DFT results

PET-OMAD-S (machine-learned potential) run on LaLu3Te2SeS (Pm) finished: S-wave velocity of the polycrystalline material = 1.815 km/s, elastic Debye temperature θ_D = 206.8 K
DFT (PBEsol) run on SrO3 (Aea2) finished: S-wave velocity of the polycrystalline material = 2.133 km/s, elastic Debye temperature θ_D = 296.3 K
PET-MAD-S 1.6 (machine-learned potential) run on HfAgAu3 (Amm2) finished: S-wave velocity of the polycrystalline material = 1.164 km/s, elastic Debye temperature θ_D = 149.2 K
BEEF-vdW run on Co2WSiGe (Cmcm) finished: S-wave velocity of the polycrystalline material = 2.072 km/s, elastic Debye temperature θ_D = 296.5 K
MACE-MPA-0 (machine-learned potential) run on TiAl3Co2Cu4 (Amm2) finished: S-wave velocity of the polycrystalline material = 3.160 km/s, elastic Debye temperature θ_D = 452.9 K
DFT (PBEsol) run on Mn2FeB2 (P4/mbm) finished: S-wave velocity of the polycrystalline material = 4.837 km/s, elastic Debye temperature θ_D = 784.1 K
SevenNet-0 (machine-learned potential) run on NbPtCu3Ni (R3m) finished: S-wave velocity of the polycrystalline material = 2.137 km/s, elastic Debye temperature θ_D = 305.2 K
DFT (PBEsol) run on Zr3Te2Se (R32) finished: S-wave velocity of the polycrystalline material = 2.957 km/s, elastic Debye temperature θ_D = 348.4 K
PET-OMat-S (machine-learned potential) run on Ga4Al2PBi3Sb2 (P1) finished: S-wave velocity of the polycrystalline material = 2.098 km/s, elastic Debye temperature θ_D = 223.2 K
PET-OMat-S (machine-learned potential) run on Fe6NiPtB8 (C2) finished: S-wave velocity of the polycrystalline material = 3.775 km/s, elastic Debye temperature θ_D = 617.5 K
DFT (r2SCAN) run on La2Co2PbGe3Si2 (C2) finished: S-wave velocity of the polycrystalline material = 2.681 km/s, elastic Debye temperature θ_D = 331.2 K
PET-OMAD-S (machine-learned potential) run on AgSi2Bi2As (Cc) finished: S-wave velocity of the polycrystalline material = 1.436 km/s, elastic Debye temperature θ_D = 159.8 K
PET-OMat-S (machine-learned potential) run on Ti6Fe2Co3Ir (I4mm) finished: S-wave velocity of the polycrystalline material = 2.913 km/s, elastic Debye temperature θ_D = 408.0 K
DFT (r2SCAN) run on PdPt5AlIn (Immm) finished: S-wave velocity of the polycrystalline material = 2.153 km/s, elastic Debye temperature θ_D = 289.4 K
PBE0 run on ordered Zr0.25Ti0.75NiGe (P-43m) finished: S-wave velocity of the polycrystalline material = 3.691 km/s, elastic Debye temperature θ_D = 493.2 K
PET-OMat-S (machine-learned potential) run on Zr4Pd3PtIn8 (I4/mmm) finished: S-wave velocity of the polycrystalline material = 1.991 km/s, elastic Debye temperature θ_D = 244.9 K